Calculations on the etch step (*O)3SiF + Cl2(g) → (*O)2SiClF + *OCl (Cl2 breaking the Si-O back bond) on amorphous SiO2 with 4.1 OH per nm² (at the Si that starts bonded to F at 1.59, O at 1.60, O at 1.63 and O at 1.63 Å, whose 1.63 Å bond breaks, 1.45 nm² cell) with r2SCAN+rVV10 (remark: not checked against measurements; one patch of a glass that a learned potential made; one site of one small amorphous model; the reference surface relaxed to a lower form; the surface is metastable, as it has a lower form) yield an E_ads = E(surface + reactant) − E(surface) − E(reactant) of -0.44 eV, a relative energy of the product (separated reactants = 0) of 0.38 eV and a product energy relative to the separated reactants at the best site found of -0.04 eV.